monoclinic Cu3 K1 Te2 (space group C2/m, #12) was studied in DFT (r2SCAN), where its calculated least direct gap equals 0.88 eV and its calculated band gap with spin-orbit coupling equals 0.82 eV.
Within r2SCAN+rVV10, monoclinic Cs3 Dy1 Tb2 Te6 (space group C2/m, #12) is found to have an electron mass (along b) of 0.40 m_e, an electron mass (along a) of 0.40 m_e and an electron mass (normal to the ab plane) of 0.59 m_e.
monoclinic C12H15ClFN (space group P21, #4) was studied in r2SCAN+rVV10, where its calculated least direct gap equals 4.44 eV.
Within r2SCAN+U shifted to the HSE06 gap, hexagonal B1 Fe2 O12 P3 (space group P63/m, #176) is found to have an onset of direct absorption at 1 per μm of 4.15 eV, a calculated onset above band gap of 0.04 eV, an onset of direct absorption at 10 per μm of 4.21 eV, a direct absorption at 589 nm of 0.00 per μm and an efficiency of an ideal solar cell 0.5 μm thick by direct absorption of 0.0 %.
orthorhombic Ag1 Bi3 O6 (space group Cmc21, #36) was studied in DFT (r2SCAN), where its states at the Fermi level equals 0.17 per eV per atom.
Within DFT (r2SCAN), tetragonal Ga1 La2 Pt4 Zn3 (space group P-4m2, #115) is found to have a wavelength (dip in reflectance) of 510 nm and a reflectance (dip in reflectance) of 45 %.
Within DFT (r2SCAN), tetragonal B2 Fe2 N3 Y3 (space group I4/mmm, #139) is found to have a nearest neighbours (B–N) of 1.47 Å, a nearest neighbours (Fe–B) of 2.18 Å and a nearest neighbours (Y–N) of 2.35 Å.
CaPtAuAl2 (space group P4/nmm) was studied in DFT (r2SCAN), where its interband ε2 (0.5 eV) equals 81, its interband ε2 (0.75 eV) equals 71, its interband ε2 (1 eV) equals 46, its interband ε2 (1.25 eV) equals 32, its interband ε2 (1.5 eV) equals 22 and its interband ε2 (2 eV) equals 12.